| crystal | system | theory | remark | result |
|---|---|---|---|---|
| dissociation of aqueous [Ge(C6H6O7)(OH)2(H2O)2] into [Ge(C6H5O7)(OH)2(H2O)]⁻, H⁺ and H2O | ligand, in any protonation state: citrate | ωB97M-V/SMD//B3LYP-D4 with 12 explicit outer waters | this method missed its lab check; the method's mean absolute error on like measurements is 1.6 log units | acid dissociation exponent at 25 °C -1.4; standard Gibbs free energy change for the reaction at 25 °C -8.0 kJ mol⁻¹ |
| acid dissociation [WO2(C3H3O4)(OH)(H2O)] ⇌ [WO2(C3H2O4)(OH)(H2O)]⁻ + H⁺ in water | ligand, in any protonation state: malonate | LC-ωPBE-D3(BJ)/SMD//B3LYP-D4 with no outer waters and a literature proton hydration energy | the same calculation in ωB97M-V/SMD missed its lab check; the method's mean absolute error on like measurements is 4.1 log units | acid dissociation exponent at 25 °C -1.3 |